At the PET-OMAD-S (machine-learned potential) level, rutile zinc difluoride(110) surface (6.8 Å film) shows a surface energy of 0.43 J/m2.

At the PBEsol level, the (110) surface of YPtCd (space group I4mm) (12.9 Å film) shows a surface energy of 1.00 J/m2.

At the PBE level, the (010) surface of HfZr2TiN2 (space group Amm2) (15.4 Å film) shows a density of states within about 0.2 eV of the Fermi level of 0.748 states/eV per atom.

According to PBE, Pb₂ZrHfO₆ (space group P4mm) has a mean electron mass of 0.33 m_e.